[r2SCAN] PtGe/Ge (001) Schottky contact: energy per unit interface area = 0.799 J m⁻²
[r2SCAN] ScSi/Cd2SeTe (110) Schottky contact: energy per unit interface area = -0.520 J m⁻²
[r2SCAN] Pd2Si/InGaAs2 (001) Schottky contact: energy per unit interface area = 0.969 J m⁻²
[r2SCAN] Lu3Si5 on Cd2SeTe(001): energy per unit interface area = -0.393 J m⁻²
[r2SCAN] HfC/CdS (000-1) Schottky contact: energy per unit interface area = -0.374 J m⁻²
[r2SCAN] WGe2/Ge (110) Schottky contact: energy per unit interface area = 1.02 J m⁻²
[r2SCAN] TiN/ZnSe (110) Schottky contact: energy per unit interface area = 1.29 J m⁻²
[r2SCAN] Ti2AlC on GaAs(110): energy per unit interface area = -0.215 J m⁻²
[r2SCAN] Li/ZnTe (001) Schottky contact: energy per unit interface area = -3.26 J m⁻²
[r2SCAN] Ir/GaAs (001) Schottky contact: energy per unit interface area = 1.18 J m⁻²
[r2SCAN] Y3Si5/GaSb (110) Schottky contact: energy per unit interface area = -0.129 J m⁻²
[r2SCAN] Os/ZnS (110) Schottky contact: energy per unit interface area = 2.34 J m⁻²